DFT results

DFT-PBE run on monoclinic GaAlO3 in Cm, neutral V_Al (6-fold site), pure-element reservoirs, 30-atom supercell finished: defect formation energy = 12.02 eV
DFT (r2SCAN) run on phenacite-type Ge3N4(0001) surface, t_film = 4.6 Å finished: VBM depth below vacuum = 6.31 eV